formula, space group, method, surface energy [J/m²]
GaAl2P3(132) surface, "Pmn21, No. 31", r²SCAN, 1.0